Within PBEsol on HSE06 geometries, a S-on-O substitution in bixbyite In2O3 [Ia-3, cubic] (charge +1, spin 1/2, about C1 symmetry, nucleus: In with 5 O at 2.08 to 2.34 Å and 1 S at 2.36 Å, 2.36 Å from the atom with the most spin) (remark: this charge is never the stable one) is found to have a ¹¹⁵In nuclear quadrupole coupling constant of -200 MHz and an atomic spin population (Voronoi partitioning) of 0.001 electrons.

Within DD-PBE0 on HSE06 geometries, a vacancy of In next to interstitial H in InGaZnO4 [P2/m] (Ga and Zn ordered in rows, charge -1, spin 1/2, on the In site with 6 O at a mean 2.19 Å, about Cs symmetry, nucleus: In with 6 O at 2.12 to 2.27 Å, 3.99 Å from the atom with the most spin, mean of 2 alike) is found to have a ¹¹⁵In nuclear quadrupole coupling constant of -129 MHz and an atomic spin population (Voronoi partitioning) of 0.000 electrons.